Calculated properties

[rev-vdW-DF2] SiHCl3* → SiHCl2* + Cl* on tetragonal MoSi2(112), Si-terminated, 2.4 (CH3)3CN nm⁻² precoverage, 1.65 nm² cell (remark: the barrier may be too low, as DFT didn't follow the whole path): transition-state Si–Cl bond length for the bond being broken = 2.95 Å, ν_imag of the transition state (magnitude, slab frozen) = 147 cm-1, net adsorbate charge at the transition state from Bader analysis = -0.69 e, ZPE correction to E_a,fwd = -0.04 eV
[rev-vdW-DF2] the reaction SiCl4* → SiCl3* + Cl* on Si-terminated Mo3Si(110) precovered with 16.3 O per nm², 1.35 nm² cell (remark: the barrier may be too high, as the path starts above the reactants' lowest state; the surface itself rearranges; counts from the reactant's rearranged layer; the top may be too high, as its layer is in a higher form than the reactant's; the search may have missed a lower arrangement of the layer; may include a further rebuilding of the surface; the barrier may be too low, as DFT didn't follow the whole path; a lower path may have been missed): transition-state Si–Cl bond length for the bond being broken = 2.88 Å, ν_imag of the transition state (magnitude, slab frozen) = 26 cm-1, net adsorbate charge at the transition state from Bader analysis = -0.37 e, ZPE correction to E_a,fwd = -0.03 eV
[rev-vdW-DF2] Si–Cl bond scission in SiCl* to give Si* and Cl* on Co/Si-terminated CoSi2(110): transition-state Si–Cl bond length for the bond being broken = 2.77 Å, ν_imag of the transition state (magnitude, slab frozen) = 127 cm-1, net adsorbate charge at the transition state from Bader analysis = -0.21 e, ZPE correction to E_a,fwd = -0.03 eV